Calculated properties

Q: What does DFT (LDA) give for CuGePS (R3m, No. 160)?
A: The formation energy is -0.3 eV/atom.

Q: What does DFT (r2SCAN) give for Ag₂HgGeS₂TeSe (P1, No. 1)?
A: The formation energy is -0.2 eV/atom.

Task: estimate the DFT (r2SCAN) result for Ti3MoW2Ge2Si (Amm2).
Answer: formation energy -0.5 eV/atom

Q: What does PET-OMat-S (machine-learned potential) give for CsRbCd₂P₂ (cesium rubidium cadmium phosphide) (P-3m1, No. 164)?
A: The formation energy is -0.3 eV/atom.

Task: estimate the DFT (PBEsol) result for Mg₆NPBi₂ (Fm-3m, No. 225).
Answer: formation energy -0.5 eV/atom

Q: What does DFT (r2SCAN) give for CaAl₂Si₂O₈ (P-3, No. 147)?
A: The formation energy is -3.2 eV/atom.
Experimentally, CaAl2Si2O8 (triclinic, P-1) has a formation enthalpy of -4229.1 kJ/mol (298.15 K).

Q: What does hybrid DFT (HSE06) give for Li₄CuNCl₂ (Immm, No. 71)?
A: The formation energy is -1.1 eV/atom.

Task: estimate the r2SCAN+rVV10 result for ordered LiIn₀.₇₅Ga₀.₂₅ (P4/mmm, No. 123) (remark: doubtful: it includes the strain energy of another functional's geometry).
Answer: formation energy -0.3 eV/atom